crystal	symmetry	case	method	remark	result
substitutional Ga on the As site near the interface of HfO$_{2}$ on GaAs(110)	-	5.2 Å into the GaAs from interface 1, the upper (110) face of GaAs against HfO$_{2}$, site bonded to 4 Ga	r²SCAN	one site in one model; its depth differs with its charge; the same calculation in HSE06 missed its lab check	effective correlation energy U (charge +1) 0.25 eV
gallium zinc oxide (amorphous, 1 Ga per 2 Zn)	-	O atom (neighbours Ga at 1.96 Å (which has 4 O), Zn at 2.02 Å (4 O), Ga at 2.07 Å (4 O), Zn at 2.10 Å (4 O); 2.48 Å from the defect) at an O vacancy (charge +2; the missing O was bonded to 1 Ga and 3 Zn; nearest metals Ga at 2.1 Å, Zn at 2.3 Å, Zn at 2.4 Å, Zn at 2.5 Å and Zn at 3.2 Å), broadening width 1 eV, energies corrected to reproduce the experimental peak in ZnO	r2SCAN with half a core hole	such values missed their lab check; a learned potential made the glass	onset of the O K-edge absorption (where the cross-section reaches 0.25 Mb) 532.27 eV; centroid of the O K-edge absorption (over 528 to 548 eV) 538.62 eV; peak energy of the O K-edge absorption (1st of 3 peaks) 534.5 eV; peak energy of the O K-edge absorption (2nd of 3 peaks) 536.3 eV; peak energy of the O K-edge absorption (3rd of 3 peaks) 543.4 eV
Mo(110) surface with a 1/2 ML (2×1) oxygen overlayer in threefold sites	-	C atom (in CH3; bonded to 3 H, and to 3 Mo of the surface) of the adsorbed product of the step InMe3 → InMe2* + Me*, 0.89 nm⁻² coverage	r2SCAN ΔSCF on r2SCAN+rVV10 geometries	not checked against measurements; the product may have lower forms	core-level C 1s binding-energy shift (relative to C bonded to 3 H and In in gaseous InMe3, after adding the adsorbate-free surface's work function) -0.46 eV; initial-state part of the C 1s shift (relative to C bonded to 3 H and In in gaseous InMe3, after adding the adsorbate-free surface's work function) 2.12 eV; final-state (screening) part of the C 1s shift (relative to C bonded to 3 H and In in gaseous InMe3, after adding the adsorbate-free surface's work function) -2.58 eV
reaction Ir(EtCp)(cod)* + O* → Ir(cyclo[CCH2CH2CHCHCH2CH2CH])(EtCp)* + OH* on Ir(211)	-	cod: 1,5-cyclooctadiene	r2SCAN+rVV10//rev-vdW-DF2	the same calculation in rev-vdW-DF2 missed its lab check; an adsorbate's ring lies on the surface, and has nearly left its metal; the barrier may be far too high, as the path may not begin at the reactant's lowest pose	activation barrier from the separately adsorbed reactants 1.06 eV
clean Ta(110)	-	ordered monolayer of the carboxylic acid C12H24O2 (R-COOH → RCOO* + ½ H2, R = undecyl), 4.35 × 10¹⁴ molecules/cm², 1 per cell	rev-vdW-DF2	this kind of calculation missed its lab check; a carboxylate has bent over, and binds through its carbon too	monolayer thickness (from the uncoated surface's top atom to the molecules', not counting H) 13.3 Å
α-quartz silicon(IV) oxide	-	technetium incorporated on the silicon sublattice, charge 0, spin 1/2, about C2 symmetry, nucleus: Tc with 4 O at 1.85 to 1.86 Å, part of the defect and with the most spin	r2SCAN on HSE06 geometries	not checked against measurements; the ground state is unsure	quadrupole coupling eQVzz/h of ⁹⁹Tc -7.67 MHz
near-interface O vacancy in Al$_{2}$SiO$_{5}$/GaN(0001)	-	4.8 Å into amorphous Al$_{2}$SiO$_{5}$ from interface 2 (N face, (000$\bar{1}$), of GaN), site bonded to 3 Al	HSE	one site in one model; shallow levels aren't counted; includes a wider rearrangement of the stack; a lower structure may be missing	stable charge across the gap of GaN 2 e
extra Ni atom in OSG (SiCOH) with a CH3:Si ratio of 1:3	-	q = +1 e, averaged over the simulation cells	DD-PBE0 on r2SCAN geometries	not checked against measurements; the glass is a bond-switching model; a saddle is unconfirmed; a lower path may be missing	barrier to migrate 10 Å from its lowest site 0.77 eV
indium gallium oxide (amorphous, 1 In per 5 Ga)	-	O atom (bonded to 1 In and 2 Ga; 3.76 Å from the defect) at an O vacancy (charge +2; the missing O was bonded to 3 Ga; nearest metals Ga at 2.1 Å, Ga at 2.3 Å, Ga at 2.7 Å, Ga at 2.7 Å and Ga at 3.8 Å)	HSE06 on r2SCAN geometries	such values missed their lab check; a learned potential made the glass; the sign means little, as η is near 1	quadrupole coupling C_Q of ¹⁷O 3.57 MHz
bare Ru(0001)	-	band of the antisymmetric deformation of CH3 bonded to Pt (6 modes per cell) at the reacting site after the step Pt(MeCp)Me3 → C9H15Pt* + H* (Pt(MeCp)Me3 dissociates at a C-H bond of the ring's methyl), 1.0 nm² cell	r2SCAN+rVV10	such values missed their lab check in r2SCAN+rVV10; the product may have lower forms	harmonic wavenumber of the band's lowest mode 1432 cm-1; harmonic wavenumber of the band's highest mode 1462 cm-1
the aqueous cleavage of the Si-N bond of Si(OH)3-NHSi(OH)3 (a cluster model of silicon nitride) by HF2⁻ with NH4⁺	-	3 further explicit waters, etchant at 1 mol/L, its parts already together, associative path	PBE0-D3(BJ)/SMD//B3LYP-D4	this method missed its lab check; ωB97M-V's Si-N barriers are far below those from measured etch rates	Gibbs energy barrier at 25 °C (largest rise from the reactants or any minimum reached first) 48.0 kJ/mol; log10 of the Eyring rate per bond in s⁻¹ (25 °C, 1 mol/L of preassociated etchant) 4.4
titanium diboride	#191	lithium diffusion by exchange with a vacancy, occupying the Ti lattice site, associated with a missing Ti atom	RPBE on r2SCAN geometries	not checked against measurements; activation energies built on it missed their lab check	migration barrier (within the (001) plane) 4.76 eV; upper bound on the migration barrier (in all three dimensions) 8.17 eV; top of the highest hop in which the guest moves (above the lowest guest-vacancy pair) 1.59 eV
the gas-phase protolysis Si(CH3)(N(CH3)2)(NH2)2 + NH3 → Si(N(CH3)2)(NH2)3 + CH4	-	-	PBE0-D3(BJ)//ωB97X-D3(BJ)	-	reaction enthalpy at 298 K -66.7 kJ/mol
hydroxylated anatase TiO2(001), with 4.7 terminal OH per nm²	-	surface O atom (bonded to 2 Ti, and to Hf of the adsorbate; 1.4 Å below the adsorbate-free surface's top heavy atom) beside intact adsorbed Hf(OMe)4, coverage 0.78 per nm²	HSE06 ΔSCF on r2SCAN+rVV10 geometries	its lab check passed, but had no case like this; the real surface's full reconstruction is left out	core-level O 1s binding energy (from the vacuum level of the adsorbate-free surface, calibrated to one measured line) 535.58 eV; core-level O 1s binding-energy shift (relative to the substrate's own line) -0.18 eV
diamond cubic Si	Fd-3m	Al on Si's site next to Ga on Si's site, net spin 0 μB at charge 0 and 1 μB at charge -1	DD-r2SCAN + one-dimensional multiphonon theory with HSE06 coupling	from an extrapolated curve; other routes probably dominate; such values missed their lab check badly, and real capture can be far faster	direct multiphonon capture cross-section at 300 K (hole capture at charge -1) 7.3e-15 cm²
elemental rhodium	#225	Rh-site P impurity at the edge dislocation (b = 1/2⟨110⟩), 1/2⟨110⟩(111) slip system, dislocation line along ⟨112⟩, one defect every 9.3 Å along the dislocation	RPBE on PBEsol geometries	the same calculation in r2SCAN missed its lab check in other metals	binding energy to the dislocation (positive if they attract) 0.94 eV
post-reaction complex of the gas-phase protolysis TiH$_{3}$I + H$_{2}$ → TiH$_{4}$ + HI	-	singlet state	PBE0-D3(BJ)//ωB97X-D3(BJ)	not checked against measurements	enthalpy at 298 K relative to the separated reactants 155.5 kJ/mol
indium gallium oxide (amorphous, 2 In per 1 Ga)	-	In atom (bonded to 5 O at 2.05 to 2.27 Å), quenched sample no. 8, free of defects	HSE06 on r2SCAN geometries	such values missed their lab check, which had only other elements; a learned potential made the glass	quadrupole coupling C_Q of ¹¹⁵In -196 MHz
ligand redistribution TiH$_{3}$Cl(g) + BH$_{3}$(g) → TiH$_{4}$(g) + BH$_{2}$Cl(g)	-	-	PBE0-D3(BJ)//ωB97X-D3(BJ)	not checked against measurements	reaction enthalpy at 298 K 113.5 kJ/mol
hafnium disilicide	#63	free-standing (110) nanofilm (thickness 0.83 nm), 14-layer slab, Si-terminated on both sides, outermost Si–Si interlayer spacing 0.38 Å before relaxation, transport along [1$\bar{1}$0] at 300 K	PBEsol + non-self-consistent spin-orbit coupling on rescaled r2SCAN geometries	not checked against measurements	ballistic conductance per width (Fermi level shifted by -0.2 eV) 3.56 G₀/nm; ballistic conductance per width (Fermi level shifted by -0.1 eV) 3.44 G₀/nm; ballistic conductance per width (Fermi level shifted by +0.1 eV) 1.99 G₀/nm; ballistic conductance per width (Fermi level shifted by +0.2 eV) 2.39 G₀/nm
dimer-reconstructed diamond(100)-(2×1) capped with one F per dimer atom	-	etch step (*C)2(*CF)CF + HF(g) → (*C)(*CF)CF2 + *CH (HF breaking the C-C back bond), cell area 1.01 nm²	transition-state theory on HSE06-D3(BJ)//r2SCAN+rVV10 with a ωB97M-V cluster correction	r2SCAN+rVV10 missed its lab check on barriers	log10 of the rate of crossing the barrier in s⁻¹ (from the gas at 1 Torr, per free site, 25 °C) -121.3; log10 of the rate of crossing the barrier in s⁻¹ (from the gas at 1 Torr, per free site, 250 °C) -68.2; log10 of the rate of crossing the barrier in s⁻¹ (from the gas at 1 Torr, per free site, 600 °C) -39.9
regular O atom (as a self-trapping site) near the interface of amorphous Al2O3 on amorphous InGaZn4O7	-	site in the amorphous InGaZn$_{4}$O$_{7}$ film, 5.6 Å off interface 1, bonds to 1 indium and 2 zinc	HSE	one site in one model; the glass itself may hold the carrier; this method missed its lab check	transition level above valence band of amorphous InGaZn4O7 (+1/0) 0.18 eV; transition level below conduction band of amorphous InGaZn4O7 (+1/0) 2.30 eV; transition level above valence band of amorphous Al2O3 (+1/0) -0.13 eV; transition level below conduction band of amorphous Al2O3 (+1/0) 5.57 eV
hydroxylated alpha-phase Al$_{2}$O$_{3}$ (0001) with 15.3 × 10¹⁴ bridging OH groups per cm²	-	Cl atom (in Cl3Ga; bonded to Ga; accepting an H bond from O; one of 6 alike) of reacted Ga2Cl6 (split into 2 × Cl3Ga (on O)), 0.73 nm⁻² coverage	r2SCAN ΔSCF on r2SCAN+rVV10 geometries	its lab check passed, but had no case like this; other products may be lower	core-level Cl 2p3/2 binding energy (from the vacuum level of the adsorbate-free surface, calibrated to one measured line) 203.23 eV
calcium difluoride	#225	calcium vacancy adjacent to hydrogen in an interstitial position, charge -1, C2v symmetry, local vibrational mode: the highest of 4, a bend or wag of H across its bonds to F and F	RPBE at r2SCAN's lattice	-	harmonic wavenumber (72-site cell, one k-point) 1388 cm-1